Simulation summary

the reaction cyclo[CCHCHCHCH]* → cyclo[CCCHCHCH]* + H* on Mo(111) / rev-vdW-DF2 (remark: not checked against measurements) / reaction energy E_rxn, non-interacting separate adsorbates: -0.74 eV
Ru(0001) with a terrace Cl density of 4.0 per nm², etch step *RuCl + *Cl → RuCl2(g) (the Ru is an adatom, and takes Cl from the terrace), 1.01 nm² slab cell / rev-vdW-DF2//r2SCAN+rVV10 (remark: not checked against measurements; the product is barely a minimum) / reaction energy to the adsorbed products, before desorption: 0.48 eV
OH-terminated amorphous SiO2 (4.1 OH nm⁻²), reaction [C4H7O2]* + MoO2Cl2 → Cl* + [C4H7O2]MoO2Cl at a full inhibitor layer of butanoic acid (bound by nPrCOOH + OH* → C4H7O2* + H2O; 3.4 per nm²), less one molecule per cell,, in-plane cell area 1.45 nm² / ωB97M-V//r2SCAN+rVV10 (remark: not checked against measurements; one patch of a glass that a learned potential made; the separated products may be too high; the slab has a lower form) / ΔE, separated reactants → separated products: 0.78 eV